titanium silicide (TiSi2) (#70), free-standing [001] NW (diameter 1 nm), axes chosen so that a < b < c, 48-atom Ti16Si32 repeat unit by r2SCAN (remark: this method missed its lab check on elements' work functions; partly reconstructed from the ideal cut; magnetic here, unlike the bulk, perhaps spuriously) -> work function 4.15 eV
amorphous organosilica (SiCOH) with a quarter of its siloxane linkages replaced by Si-CH2-Si (represented by Si32C16O48H32), reaction Si-O + NH3 → Si-NH2 + H-O of one molecule with one Si-O bond, single typical site: bond length 1.62 Å, Si under attack with 4 O neighbors, departing O with 2 Si neighbors and a bond angle of 144° by r2SCAN+rVV10 (remark: the glass is a bond-switching model) -> zero-point correction to the energy of the molecule beside the bond before it reacts (relative to the free gas and the empty glass) 0.06 eV, zero-point correction to the transition-state energy (relative to the free gas and the empty glass) 0.04 eV, zero-point correction to the reaction energy (from the free gas and the empty glass) 0.09 eV
alpha-quartz SiO2, Nb substituting for Si (Nb_{Si}), ground-state configuration in each charge state by DD-r2SCAN (remark: the supercell may bias an open shell's anisotropy; not checked against measurements) -> slope of the formation energy with tensile biaxial strain in the (001) plane (charge 0) -40 meV/%, slope of the formation energy with tensile strain under uniaxial stress along [100] (charge 0, minimum over orientations) -35 meV/%, slope of the formation energy with tensile strain under uniaxial stress along [100] (charge 0, maximum over orientations) 16 meV/%
adsorbed MoF4 on Si-terminated tetragonal MoSi2(112) by rev-vdW-DF2 (remark: some starts fell apart, so it may be short-lived) -> shortest bond from adsorbate Mo to surface Mo 2.68 Å, shortest bond from adsorbate Mo to surface Si 2.82 Å, shortest bond from adsorbate F to surface Si 1.74 Å, longest Mo-F bond length within the adsorbate 2.17 Å
gaseous NbBr by PBE0-D3(BJ) -> Nb-Br distance (centre to ligand) 2.437 Å, intrinsic atomic orbital charge on the central Nb 0.38 e, Bader charge on the central Nb 0.60 e
single Cu atom on suspended single-layer 1T-ZrS2 with one V_S in the top face, at the highest point of the minimum-energy path through the sheet by r2SCAN+rVV10 -> height above the sheet's mid-plane 0.17 Å, Bader charge of Cu -0.22 e, shortest Cu-Zr distance 2.52 Å, shortest Cu-S distance 2.56 Å, deformation energy of the sheet 0.16 eV
rutile-phase TiO2 containing 1 Sc and 1 Ta in place of Ti atoms per 8 formula units, lowest-energy configuration found, relaxed to zero stress, space group Cm by r2SCAN+rVV10 (remark: not checked against measurements; functionals give different space groups) -> largest displacement of O from its ideal site 0.12 Å
non-crystalline TiO2 with 4.1 surface OH groups per square nanometer, reaction O-H* + MoCl5 → O-MoCl4* + HCl at a full inhibitor layer of trimethoxy(propyl)silane (bound by Si(nPr)(OMe)3 + H* → SiC5H13O2* + CH4O; 2.0 per nm²), less one molecule per cell,, 1.46 nm² supercell, gas pressure 10 Pa by transition-state theory on HSE06-D3(BJ)//r2SCAN+rVV10 (remark: not checked against measurements; one patch of a glass that a learned potential made; with estimated vibrations) -> Arrhenius activation energy of the reaction from the adsorbed state (400 °C) 1.09 eV, log10 of the rate constant of the reaction from the adsorbed state in s⁻¹ (400 °C) 5.1, log10 of the reverse rate constant in s⁻¹ (400 °C) 6.9, log10 of the reaction probability per collision (400 °C) -0.9